With DFT-PBEsol, we obtain for cubic Fe1 S4 Ti2 (space group No. 227) (6 GPa) a density of states within about 0.4 eV of the Fermi level of 0.803 states/eV per atom and a largest spin moment on one atom of 2.185 μB. With DFT-PBEsol, we obtain for hexagonal Cr3 La2 Si1 (space group No. 194) (in the U2Cr3Si lattice) a density of states within about 0.4 eV of the Fermi level of 1.142 states/eV per atom. Calculations on hexagonal C2 Cd1 Hf3 (space group No. 194) ((11-20) plane strained biaxially by +0.8%) with DFT-PBEsol yield a density of states within about 0.4 eV of the Fermi level of 0.392 states/eV per atom, an energy relative to the unstrained cell of 1.845 meV/atom and a mean in-plane stress, positive in tension of 2.413 GPa. With DFT-HSE06, we obtain for Ba5Ga5Sn (space group P-6m2) (+2.4% biaxial strain in the (0001) plane) a density of states within about 0.4 eV of the Fermi level of 0.333 states/eV per atom, an energy relative to the unstrained cell of 8.048 meV/atom and a mean in-plane stress, positive in tension of 0.486 GPa. With r²SCAN+D3(BJ), we obtain for Cu4Ga4Se7Te (space group P3m1) a density of states within about 0.4 eV of the Fermi level of 0.496 states/eV per atom. Calculations on VMnFeGa (space group P42/mmc) with DFT-r2SCAN (remark: doubtful: the cell isn't fully relaxed) yield a density of states within about 0.4 eV of the Fermi level of 0.729 states/eV per atom, a spin polarisation near the Fermi level of -19.79 %, a largest spin moment on one atom of 3.076 μB and an energy relative to the F-43m order of 28.65 meV/atom. Calculations on Sn13C (space group I-4m2) with DFT-PBEsol yield a density of states within about 0.4 eV of the Fermi level of 0.218 states/eV per atom. Calculations on orthorhombic Co1 Ni3 Si8 (space group No. 65) with DFT-PBEsol yield a density of states within about 0.4 eV of the Fermi level of 0.204 states/eV per atom. Calculations on tetragonal Be1 Ge1 Te4 Tl2 (space group No. 121) (33% unlike-species pairs, I-42m ordering) with LAK yield a density of states within about 0.4 eV of the Fermi level of 0.247 states/eV per atom. With DFT-r2SCAN, we obtain for monoclinic Hf1 N1 Ti4 (space group No. 15) ((010) plane strained biaxially by +1.2%) a density of states within about 0.4 eV of the Fermi level of 0.830 states/eV per atom, an energy relative to the unstrained cell of 2.915 meV/atom and a mean in-plane stress, positive in tension of 2.656 GPa. With HSE12s, we obtain for orthorhombic Mo3 S8 V1 (space group No. 63) a density of states within about 0.4 eV of the Fermi level of 0.248 states/eV per atom. Calculations on orthorhombic B1 Cu2 Se4 Tl1 (space group No. 40) with DFT-PBEsol yield a density of states within about 0.4 eV of the Fermi level of 0.237 states/eV per atom. With DFT-PBEsol, we obtain for tetragonal Fe1 Ru3 (space group No. 139) a density of states within about 0.4 eV of the Fermi level of 1.185 states/eV per atom, a largest spin moment on one atom of 1.760 μB, a magnetocrystalline anisotropy (positive for an easy axis) of 0.062 meV/atom, a magnetocrystalline anisotropy per volume (positive for an easy axis) of 0.776 MJ/m³ and an orbital moment of the most magnetic element of 0.058 μB. Calculations on tetragonal Cu1 Ni2 Ti5 (space group No. 123) with DFT-r2SCAN yield a density of states within about 0.4 eV of the Fermi level of 1.468 states/eV per atom and an energy relative to the I4/mmm order of -0.683 meV/atom. Calculations on hexagonal Ge2 Nb3 Si1 V3 (space group No. 189) (AFM, alternating (0001) planes) with OFR2 yield a density of states within about 0.4 eV of the Fermi level of 0.967 states/eV per atom and a largest spin moment on one atom of 0.546 μB. Calculations on La2IrO5 (space group I4/m) with optB88-vdW yield a density of states within about 0.4 eV of the Fermi level of 0.606 states/eV per atom. Calculations on C12H16NiO2Te8 (space group P-1) with rev-vdW-DF2+U yield a density of states within about 0.4 eV of the Fermi level of 0.164 states/eV per atom. With DFT-HSE06, we obtain for monoclinic C8 Hf2 Ta3 V3 (space group No. 10) a density of states within about 0.4 eV of the Fermi level of 0.313 states/eV per atom. With HISS, we obtain for Co3RuAg6Cu6 (space group Pm) (-0.5% uniaxial strain along [100]) a density of states within about 0.4 eV of the Fermi level of 0.250 states/eV per atom, a spin polarisation near the Fermi level of -16.14 % and a largest spin moment on one atom of 2.224 μB. With DFT (LDA), we obtain for monoclinic Mo2 O8 Ta1 (space group No. 12) a density of states within about 0.4 eV of the Fermi level of 0.233 states/eV per atom. With DFT-PBEsol, we obtain for trigonal Al1 Co3 Mn2 (space group No. 164) (remark: doubtful) a density of states within about 0.4 eV of the Fermi level of 0.689 states/eV per atom. Calculations on cubic Nb1 O2 (space group No. 205) with DFT-HSE06 yield a density of states within about 0.4 eV of the Fermi level of 0.527 states/eV per atom. Calculations on orthorhombic Cr1 Ni2 Rh1 (space group No. 22) ((001) plane strained biaxially by -2.4%) with DFT-r2SCAN yield a density of states within about 0.4 eV of the Fermi level of 1.106 states/eV per atom, a largest spin moment on one atom of 2.639 μB and a mean in-plane stress, positive in tension of -8.161 GPa. Calculations on tetragonal B3 C1 Ni8 (space group No. 89) ((110) plane strained biaxially by +2.4%) with DFT-r2SCAN yield a density of states within about 0.4 eV of the Fermi level of 0.599 states/eV per atom, an energy relative to the unstrained cell of 12.71 meV/atom and a mean in-plane stress, positive in tension of 9.641 GPa.